Compound  Symmetry  Case  Method  Remark  Principal ¹³⁹La hyperfine value (smallest in size) [MHz]  Principal ¹³⁹La hyperfine value (middle in size) [MHz]  Principal ¹³⁹La hyperfine value (largest in size) [MHz]
hexagonal La2O3  P-3m1  F on O's site next to Zr on La's site, charge -1, spin 1/2, on the O site with 6 La at a mean 2.73 Å, about C1 symmetry, nucleus: La with 6 O at 2.35 to 2.93 Å and 1 F at 2.77 Å, with the most spin  hybrid DFT (HSE06)  the cell is far too small for this state; the isotropic part lacks core polarization  23.0  23.5  47.9